At the r2SCAN level, a (010) slab of AlRu₂Ce₂ (approximately 10 Å thick, with Lu on the outermost Ce sites) (remark: doubtful: the cells may differ in a second way, such as a distortion that only some of them made, so their differences needn't come from the stated change) shows a density of states within about 0.2 eV of the Fermi energy of 0.839 states/eV per atom. According to HSE06, the CoFe₅Mn₂ (11-20) surface in P-6m2, No. 187 (3.7-Å-thick slab) (remark: doubtful: the cells may differ in a second way, such as a distortion that only some of them made, so their differences needn't come from the stated change) has a density of states within about 0.2 eV of the Fermi energy of 0.234 states/eV per atom, a spin polarization near EF of -5.54 % and a highest spin moment of any atom of 4.061 μ_B. According to r²SCAN+rVV10, the Ni₂Ti (10-10) surface in P6₃/mmc, No. 194 (12.2-Å-thick slab) has a density of states within about 0.2 eV of the Fermi energy of 1.254 states/eV per atom. According to HSE06, RuCaB in P4/nmm, No. 129 has a density of states within about 0.2 eV of the Fermi energy of 0.423 states/eV per atom.